a-In2O3, O atom (neighbours In at 2.02 Å (which has 5 O), In at 2.15 Å (6 O), In at 2.17 Å (5 O)), undefected host, quenched structure no. 2
functional: HSE06 ΔSCF on r²SCAN geometries
remark: not checked against measurements; a learned potential made the glass
O 1s chemical shift in binding energy, referenced to the average of all O sites in the defect-free film: -0.11 eV

HfO2 on SiO2/Si(110), O atom (bonded to 1 Si at 1.59 Å and 2 Hf at 2.13 to 2.47 Å; 1.0 Å into the amorphous SiO2 from the SiO2/HfO2 interface nearest the channel's upper face) in a stack
functional: HSE06 ΔSCF
remark: atoms' shifts narrowly missed their lab check; one small model of the interface
O 1s core-level shift (CLS) from the average BE inside the amorphous SiO2 covering the channel's upper face: -0.84 eV

amorphous oxide with a metal composition of In:Ga:Zn = 2:1:2, O atom (neighbours Ga at 1.88 Å (which has 4 O), Zn at 2.07 Å (4 O), In at 2.25 Å (6 O), In at 2.37 Å (5 O); 2.31 Å from the defect) at an O vacancy (charge +2; the missing O was bonded to 2 In and 1 Zn; nearest metals In at 2.1 Å, In at 2.4 Å, Zn at 2.7 Å, Ga at 3.1 Å and Zn at 3.4 Å)
functional: HSE06 ΔSCF on r²SCAN geometries
remark: not checked against measurements; a learned potential made the glass; without the cell's charged background, about 0.2 eV higher per unit of positive charge
O 1s chemical shift in binding energy, referenced to the average of all O sites in the defect-free film: 0.59 eV

Mo(110) with half a monolayer of O adsorbed at three-fold hollows in a (2×1) pattern, O atom (bonded to C, and to 2 Mo of the surface) of intact adsorbed acetone, adsorption density 0.89 nm⁻²
functional: PBEsol ΔSCF on r²SCAN+rVV10 geometries
remark: not checked against measurements
core-level O 1s binding-energy shift (relative to O bonded to C in gaseous acetone, after adding the adsorbate-free surface's work function): 0.01 eV